When monoclinic Pb2TeBr2 in C2/m is calculated with HSEsol, the magnetization M is 0.00 μB per atom.
When spinel MgRh2O4 is calculated with r²SCAN+U, the magnetization M is 0.00 μB per atom.
We ran DFT-PBEsol on Ba11(CN2)2N6 in P42nm and found that its magnetization M is 0.00 μB per atom.
We ran r²SCAN+rVV10 on MgIn2GeN4 in I-42m and found that its magnetization M is 0.00 μB per atom.
We ran r²SCAN+U+rVV10 on orthorhombic Cu2CoTeO6 in I212121 and found that its magnetization M is 0.00 μB per atom.
We ran PBE0 on Ag2ZrF7 in Cmcm and found that its magnetization M is 0.00 μB per atom.
We ran r²SCAN+U on monoclinic KMn3O6 in C2/c (remark: the magnetic order is undecided) and found that its magnetization M is 1.00 μB per atom.
When trigonal PtTe2 in P-3m1 is calculated with vdW-DF3-opt2, the magnetization M is 0.00 μB per atom.
When cubic Zr6Co23 in Fm-3m is calculated with DFT-r2SCAN, the magnetization M is 1.15 μB per atom.
When NaAuSn in Pnma is calculated with DFT-r2SCAN, the magnetization M is 0.00 μB per atom.
We ran r²SCAN+U on tetragonal Mg30FeGeO32 in P4/mmm and found that its magnetization M is 0.00 μB per atom.
When ZnGeAsP in I212121 is calculated with HSEsol, the magnetization M is 0.00 μB per atom.
We ran r²SCAN+rVV10 on orthorhombic NaCdBi in Pnma and found that its magnetization M is 0.00 μB per atom.
We ran revTPSS on hexagonal CoRu3 in P63/mmc and found that its magnetization M is 0.00 μB per atom.
We ran DFT-r2SCAN on monoclinic Ho5SiS5 in C2/m (remark: 4f moments left out) and found that its magnetization M is 0.00 μB per atom.
We ran DFT-r2SCAN on tetragonal MnCoAl2 in P4/mmm and found that its magnetization M is 0.63 μB per atom.
When AgBi2Se3Cl in C2/m is calculated with r²SCAN+rVV10, the magnetization M is 0.00 μB per atom.
When orthorhombic NaBaLaWO6 in Pnnn is calculated with DFT-HSE06, the magnetization M is 0.00 μB per atom.
When rhombohedral Li8TaNb7O24 in R3 is calculated with DFT-HSE06, the magnetization M is 0.00 μB per atom.
When orthorhombic LaZn3As3 in Pnma is calculated with DFT-r2SCAN, the magnetization M is 0.00 μB per atom.
When monoclinic CuCd2InSe4 in Cm is calculated with r²SCAN+rVV10, the magnetization M is 0.00 μB per atom.
When Tm6CoBi2 in P-62m is calculated with DFT-r2SCAN (remark: 4f moments left out), the magnetization M is 0.35 μB per atom.
We ran HSE06+D3 on rhombohedral Sb2TeSe2 in R3m and found that its magnetization M is 0.00 μB per atom.
When monoclinic Zn2GeSiN4 in P21 is calculated with DFT-HSE06, the magnetization M is 0.00 μB per atom.